Simulation summary

According to PBE+U, CuAlO2 in #156 (remark: doubtful) has a density of states within about 0.2 eV of the Fermi energy of 0.152 states/eV per atom.
According to PBEsol, monoclinic FeNbO4 in P2/c (remark: not the ground state) has a net magnetic moment μ of 0.83 Bohr magnetons per atom.
At the PBE+D3(BJ) level, AlBP2 in #187 (pressurized to 4.5 GPa) shows a lattice parameter a of 3.238 Å, a unit cell dimension c of 24.34 Å, a density of 2.997 g cm⁻³, a ⟨dNN⟩ of 2.090 Å, a shortest P nearest-neighbour distance of 1.870 Å and a distance from P to its farthest first-shell neighbor of 2.404 Å.
According to PET-MAD-S 1.6 (machine-learned potential), VW7N8 in #156 (under uniaxial strain of +0.75% in the [0001] direction) has a V/N of 10.0 Å³/atom.
According to optB86b-vdW, Os4Li3Si3 in #12 has a calculated band-gap energy of 0.00 eV.
At the r2SCAN level, CdSn2O3 in #12 (under uniaxial strain of +1.2% in the [010] direction) shows a conduction-band effective mass of 0.45 m_e.
At the LDA level, ZnSnO2 in #99 shows a frequency of the lowest Γ-point optical mode (negative values denote imaginary frequencies) of 153.8 cm^-1.
At the r2SCAN level, KSrWNbO6 in #216 shows a calculated band-gap energy of 0.00 eV.